First-principles data

ScCo$_4$Zn (F-43m, #216), [111] axis strained uniaxially by +3% / r2SCAN+rVV10 / net magnetic moment μ 0.97 μB per atom